{"compound": "C16H18Cs2N4O12V2", "space_group": "P-1", "method": "r²SCAN+rVV10", "C44 [GPa]": 8.5, "C55 [GPa]": 12.9, "C66 [GPa]": 15.6, "C14 [GPa]": -4.8, "C15 [GPa]": -2.1, "C16 [GPa]": 22.3}